Calculated properties

formula & case & functional & remark & result \\
\hline
a free-standing (010) film of 6 cation layers cut from antipolar orthorhombic (Pbca) ZrO2 & indexed on a 10.1 × 5.3 × 5.1 Å cell, bare & r2SCAN+rVV10 & not checked against measurements & layer-averaged bond length for cation layer 1 (layer 1 outermost, both faces averaged) 2.061 Å; layer-averaged bond length for cation layer 2 (layer 1 outermost, both faces averaged) 2.141 Å; layer-averaged bond length for cation layer 3 (layer 1 outermost, both faces averaged) 2.149 Å \\
Pca2_1 Hf$_{0.5}$Zr$_{0.5}$O$_2$ (001) slab in vacuum (6 cation layers) & polar axis c, Hf and Zr in alternate planes, with 1 × (O replaced by N on the positive face and H⁺ added on the negative face) per 26 Å² cell & r2SCAN+rVV10 & not checked against measurements & average bond distance in metal layer 1 counting from the positively polarised surface 2.098 Å; average bond distance in metal layer 2 counting from the positively polarised surface 2.129 Å; average bond distance in metal layer 3 counting from the positively polarised surface 2.141 Å; average bond distance in metal layer 4 counting from the positively polarised surface 2.140 Å; average bond distance in metal layer 5 counting from the positively polarised surface 2.140 Å; average bond distance in metal layer 6 counting from the positively polarised surface 2.100 Å \\
a free-standing (001) film of 6 cation layers cut from antipolar orthorhombic (Pbca) HfO2 & indexed on a 10.0 × 5.2 × 5.0 Å cell, in-plane lattice relaxed, with areas as cut, bare & r2SCAN+rVV10 & not checked against measurements & layer-averaged bond length for cation layer 1 (layer 1 outermost, both faces averaged) 2.076 Å; layer-averaged bond length for cation layer 2 (layer 1 outermost, both faces averaged) 2.130 Å; layer-averaged bond length for cation layer 3 (layer 1 outermost, both faces averaged) 2.132 Å \\